First-principles data

Crystal & Space group & Theory & Result \\
\hline
C₁₄H₁₀O₄N₂ & P1̄ & r²SCAN+rVV10 & carbon 2p occupation number per atom 2.6; barycentre of the filled part of the C 2p band referenced to the valence band edge E_v -5.00 eV; hydrogen 1s occupation number per atom 0.6; barycentre of the filled part of the H 1s band referenced to the valence band edge E_v -6.16 eV; oxygen 2p occupation number per atom 4.6; barycentre of the filled part of the O 2p band referenced to the valence band edge E_v -4.53 eV \\
Zr₃Cu₄Sn₄ & I4̄2m & r2SCAN & tin 5p occupation number per atom 3.1; occupied Sn 5p band center relative to the Fermi level -2.52 eV \\
Ba₄UTi₃O₁₂ & I4/mmm & r²SCAN+U & titanium 3d occupation number per atom 2.0; barycentre of the filled part of the Ti 3d band referenced to the valence band edge E_v -4.60 eV; oxygen 2p occupation number per atom 4.9; barycentre of the filled part of the O 2p band referenced to the valence band edge E_v -4.40 eV \\
Pd₈In₂Sb & C2/m & r2SCAN & antimony 5s occupation number per atom 1.5; occupied Sb 5s band center relative to the Fermi level -10.32 eV; antimony 5p occupation number per atom 3.1; occupied Sb 5p band center relative to the Fermi level -4.60 eV \\
CoIn₂TeO₈ & Cmmm & r²SCAN+U & cobalt 3d occupation number per atom 6.8; occupied Co 3d band center relative to the Fermi level -4.61 eV; indium 5s occupation number per atom 0.5; occupied In 5s band center relative to the Fermi level -5.34 eV; indium 5p occupation number per atom 0.7; occupied In 5p band center relative to the Fermi level -3.74 eV \\
Y2Ni12Si7 & P-6 & r2SCAN & yttrium 4d occupation number per atom 2.4; occupied Y 4d band center relative to the Fermi level -3.09 eV; nickel 3d occupation number per atom 8.9; occupied Ni 3d band center relative to the Fermi level -2.39 eV; silicon 3p occupation number per atom 3.1; occupied Si 3p band center relative to the Fermi level -4.17 eV \\
K3Co2H9 & P63/mmc & r2SCAN & potassium 3p occupation number per atom 6.0; barycentre of the filled part of the K 3p band referenced to the valence band edge E_v -13.28 eV; cobalt 3d occupation number per atom 7.9; barycentre of the filled part of the Co 3d band referenced to the valence band edge E_v -1.06 eV; hydrogen 1s occupation number per atom 1.3; barycentre of the filled part of the H 1s band referenced to the valence band edge E_v -2.97 eV \\
C₁₃H₁₈N₄O₃ & C2/c & r²SCAN+rVV10 & carbon 2p occupation number per atom 2.7; barycentre of the filled part of the C 2p band referenced to the valence band edge E_v -5.00 eV; hydrogen 1s occupation number per atom 0.6; barycentre of the filled part of the H 1s band referenced to the valence band edge E_v -5.92 eV; oxygen 2p occupation number per atom 5.0; barycentre of the filled part of the O 2p band referenced to the valence band edge E_v -3.24 eV \\
Hf₄CAs₂N & P3̄m1 & r2SCAN & arsenic 4p occupation number per atom 3.7; occupied As 4p band center relative to the Fermi level -3.28 eV; nitrogen 2p occupation number per atom 4.1; occupied N 2p band center relative to the Fermi level -5.41 eV \\
Ca₂RhPuO₆ & P2₁/c & r²SCAN+U & oxygen 2p occupation number per atom 4.9; barycentre of the filled part of the O 2p band referenced to the valence band edge E_v -3.57 eV \\
Sr6IrPd & C2/m & r²SCAN+rVV10 & iridium 5d occupation number per atom 9.0; occupied Ir 5d band center relative to the Fermi level -1.72 eV; palladium 4d occupation number per atom 9.8; occupied Pd 4d band center relative to the Fermi level -2.82 eV \\
PrAg₂Si₂ & I4/mmm & r2SCAN & praseodymium 5d occupation number per atom 2.3; occupied Pr 5d band center relative to the Fermi level -2.63 eV; silver 4d occupation number per atom 9.7; occupied Ag 4d band center relative to the Fermi level -5.62 eV; silicon 3p occupation number per atom 3.2; occupied Si 3p band center relative to the Fermi level -3.34 eV \\
Y₂Au₃Ga & Pmm2 & r2SCAN & gallium 4p occupation number per atom 2.6; occupied Ga 4p band center relative to the Fermi level -2.64 eV \\
La₂IrAu₃Ga₄ & P4̄m2 & r2SCAN & gold 5d occupation number per atom 9.5; occupied Au 5d band center relative to the Fermi level -5.38 eV; gallium 4s occupation number per atom 1.2; occupied Ga 4s band center relative to the Fermi level -6.74 eV; gallium 4p occupation number per atom 2.3; occupied Ga 4p band center relative to the Fermi level -3.19 eV \\
Zr₄C₃N & R3̄m & r2SCAN & zirconium 4d occupation number per atom 2.6; occupied Zr 4d band center relative to the Fermi level -3.74 eV; carbon 2p occupation number per atom 3.3; occupied C 2p band center relative to the Fermi level -3.08 eV; nitrogen 2p occupation number per atom 4.2; occupied N 2p band center relative to the Fermi level -4.55 eV \\
CoGe & Pnma & r2SCAN & cobalt 3d occupation number per atom 7.9; barycentre of the filled part of the Co 3d band referenced to the valence band edge E_v -2.20 eV; germanium 4s occupation number per atom 1.5; barycentre of the filled part of the Ge 4s band referenced to the valence band edge E_v -9.13 eV; germanium 4p occupation number per atom 2.9; barycentre of the filled part of the Ge 4p band referenced to the valence band edge E_v -4.02 eV \\
Ba2Ag2AsP & P-6m2 & r²SCAN+rVV10 & barium 5p occupation number per atom 6.0; barycentre of the filled part of the Ba 5p band referenced to the valence band edge E_v -13.82 eV; silver 4d occupation number per atom 9.8; barycentre of the filled part of the Ag 4d band referenced to the valence band edge E_v -5.23 eV; arsenic 4s occupation number per atom 1.8; barycentre of the filled part of the As 4s band referenced to the valence band edge E_v -10.73 eV \\
Ba₈AgSn₂ & C2/m & r2SCAN & barium 5p occupation number per atom 6.0; occupied Ba 5p band center relative to the Fermi level -14.61 eV; silver 4d occupation number per atom 9.9; occupied Ag 4d band center relative to the Fermi level -4.65 eV; tin 5s occupation number per atom 1.8; occupied Sn 5s band center relative to the Fermi level -6.72 eV \\
Hf2V4Cu3C3 & C2/c & r2SCAN & hafnium 5d occupation number per atom 3.0; occupied Hf 5d band center relative to the Fermi level -2.96 eV; vanadium 3d occupation number per atom 3.9; occupied V 3d band center relative to the Fermi level -2.50 eV; copper 3d occupation number per atom 9.6; occupied Cu 3d band center relative to the Fermi level -3.18 eV \\
CsNbO₃ & P2₁/c & r2SCAN & cesium 5p occupation number per atom 5.9; barycentre of the filled part of the Cs 5p band referenced to the valence band edge E_v -6.52 eV; niobium 4d occupation number per atom 2.6; barycentre of the filled part of the Nb 4d band referenced to the valence band edge E_v -2.98 eV; oxygen 2p occupation number per atom 4.9; barycentre of the filled part of the O 2p band referenced to the valence band edge E_v -1.70 eV \\
ScHf₂Co & Cmcm & r2SCAN & scandium 3d occupation number per atom 1.8; occupied Sc 3d band center relative to the Fermi level -1.39 eV; hafnium 5d occupation number per atom 3.2; occupied Hf 5d band center relative to the Fermi level -1.84 eV; cobalt 3d occupation number per atom 7.9; occupied Co 3d band center relative to the Fermi level -1.98 eV \\
Na₃Cr₃TaSe₈ & R3̄m & r2SCAN & chromium 3d occupation number per atom 4.7; occupied Cr 3d band center relative to the Fermi level -2.93 eV; tantalum 5d occupation number per atom 3.6; selenium 4p occupation number per atom 4.8; occupied Se 4p band center relative to the Fermi level -3.59 eV \\
Tl2CS3 & C2/c & r²SCAN+rVV10 & thallium 6s occupation number per atom 1.9; barycentre of the filled part of the Tl 6s band referenced to the valence band edge E_v -4.07 eV; thallium 6p occupation number per atom 1.0; carbon 2p occupation number per atom 3.1; sulfur 3p occupation number per atom 4.3; barycentre of the filled part of the S 3p band referenced to the valence band edge E_v -2.57 eV \\
TiVWMo & F4̄3m & r2SCAN & molybdenum 4d occupation number per atom 5.4; occupied Mo 4d band center relative to the Fermi level -2.22 eV \\